{"formula": "tetragonal CaNiAl5", "sg": "P4/mmm, no. 123", "xc": "r2SCAN", "absorption cross section per particle volume (C_abs/V) for a small sphere immersed in water, 400 to 700 nm [μm²/μm³]": 12, "absorption cross section per particle volume (C_abs/V) for a small sphere immersed in water, 700 to 1350 nm [μm²/μm³]": 5.0}